Calculated properties

(101)-oriented α-cristobalite SiO2 with a single-silanol surface concentration of 4.9 × 10¹⁴ cm⁻², O atom (in C6H20HfN3O3Sn; bonded to H and Hf; one of 2 alike) of the adsorbed product of the step Hf-O-H* + Sn(NMe2)4 → Hf-O-Sn(NMe2)3* + HNMe2 (earlier: HfCl4 binds at O-H and loses Cl as HCl, then H2O replaces the grafted group's Cl with OH, releasing HCl (three times)), coverage 0.61 × 10¹⁴ cm⁻² | r2SCAN ΔSCF on r2SCAN+rVV10 geometries (remark: its lab check passed, but had no case like this; the product may have lower forms) | BE(O 1s) relative to E_vac of the surface prior to adsorption (single-line experimental calibration): 537.41 eV | ΔBE(O 1s) vs. the substrate peak: -0.57 eV | O 1s BE shift from the substrate line (initial-state part only): -0.51 eV | ΔBE_final(O 1s) vs. substrate peak: -0.06 eV
amorphous Al2O3 with 7.2 OH groups/nm², surface O atom (bonded to H and 2 Al; donating an H bond to O; 2.5 Å below the adsorbate-free surface's top heavy atom) beside intact adsorbed BF3, coverage 0.90 × 10¹⁴ cm⁻² | r2SCAN ΔSCF on r2SCAN+rVV10 geometries (remark: its lab check passed, but had no case like this; one small patch, and a learned potential made the glass; the surface is metastable, as it has a lower form; a bond of the surface opens) | BE(O 1s) relative to E_vac of the surface prior to adsorption (single-line experimental calibration): 538.16 eV | ΔBE(O 1s) vs. the substrate peak: 2.13 eV | O 1s BE shift from the substrate line (initial-state part only): 1.49 eV | ΔBE_final(O 1s) vs. substrate peak: 0.64 eV